DFT results

Task: estimate the r2SCAN+rVV10 result for a short-circuited TiN(111)/Al<sub>0.67</sub>Sc<sub>0.33</sub>N(0001)/TiN(111) capacitor with a wurtzite film and Ti-terminated electrodes (8 cation planes thick, ordered alloy with zigzag chains of the rarer cation, rock-salt TiN strained to fit the film, abrupt single-domain model, polarized from bottom to top, with one N moved from the film's outermost layer into the electrode at the top interface, one per 55 Å², neutral cell, planes counted from the interface that the polarization points away from) (remark: not checked against measurements; the electrode is strained by up to 5.6%).
Answer: band shift due to the defect at cation plane 7, relative to E<sub>F</sub> -0.43 eV and band shift due to the defect at cation plane 8, relative to E<sub>F</sub> -0.39 eV